First-principles data

Task: estimate the PBEsol result for a neutral Ti vacancy in TiAuIn2 (P4/mmm) (32-atom cell).
Answer: DOS within ~0.4 eV of E_F 0.558 states/eV per atom

Task: estimate the PBEsol result for a (10-10) slab of trigonal Mg4Rh2Ag3 (P-3m1) (3.8 Å slab) (remark: doubtful).
Answer: DOS within ~0.2 eV of E_F 0.404 states/eV per atom